Simulation summary

crystal, symmetry, case, theory, remark, ¹⁷O Fermi contact term [MHz], anisotropic ¹⁷O hyperfine coupling constant b (A∥ = a + 2b) [MHz], oxygen-17 quadrupole coupling constant (QCC) [MHz], integrated spin magnetization in the atom's Voronoi volume [electrons]
InGaZnO4, P2/m, "vacancy of Zn, Ga and Zn ordered in rows, charge +1, spin 1/2, about C1 symmetry, nucleus: O with 1 O at 1.32 Å, 1 Ga at 2.03 Å and 1 Zn at 2.18 Å, 1.32 Å from the atom with the most spin", DD-PBE0 on HSE06 geometries, the state is in doubt, -39.3, -63.0, -13.6, 0.349